When the etch step CHF3(g) → CF2 (near the surface, with no covalent bond to it) + F (on 1 Ti) + H (on 1 O) (CHF3 breaking its C-F bond) on clean (001) surface of anatase TiO2 (A = 1.28 nm² per surface cell) is calculated with r²SCAN+rVV10 (remark: the saddle covers only a later part of the step), the Bader charge of the reacting Ti at the TS is 2.33 e, the Bader charge of the reacting O at the TS is -1.07 e, the Bader charge of the reacting C at the TS is 1.46 e and the Bader charge of the reacting F at the TS is -0.65 e.

When the etch step NF3(g) → F (on 1 Ti) + NF2 (on 1 Ti), where the NF2 is held only through its F, with no bond from its N to the surface (NF3 breaking its N-F bond) on adsorbate-free, TiO2-terminated (001) slab of tetragonal SrTiO3 (A = 1.21 nm² per surface cell) is calculated with r²SCAN+rVV10, the Bader charge of the reacting Ti at the TS is 2.34 e, the Bader charge of the reacting O at the TS is -1.23 e, the Bader charge of the reacting N at the TS is 0.83 e and the Bader charge of the reacting F at the TS is -0.48 e.

We ran r²SCAN+rVV10 on the reaction HfCp(NMe2)3 → Hf(NMe2)3* + C5H5* (HfCp(NMe2)3 = (cyclopentadienyl)tris(dimethylamido)hafnium) on clean C54-TiSi2(001) surface (slab cell with a surface area of 1.57 nm²) (remark: the slab has a lower form) and found that its net Bader charge of the reacting Ti atom at the TS is 1.36 e, its net Bader charge of the reacting Si atom at the TS is -0.81 e and its net Bader charge of the reacting Hf atom at the TS is 2.09 e.

When the reaction Ru(tmm)(CO)3 → Ru(tmm)(CO)2* + CO* (Ru(tmm)(CO)3 = tricarbonyl(trimethylenemethane)ruthenium) at a full inhibitor layer of 1,2,4-triazole (bound by triazole → C2H2N3* + ½ H2; 5.6 per nm²), less one molecule per cell, on clean TiN(100) surface (slab cell with a surface area of 1.78 nm²) is calculated with r²SCAN+rVV10 (remark: an unconfirmed saddle; its electronic state is in doubt), the net Bader charge of the reacting Ti atom at the TS is 1.93 e, the net Bader charge of the reacting Ru atom at the TS is 0.87 e and the net Bader charge of the reacting C atom at the TS is 1.06 e.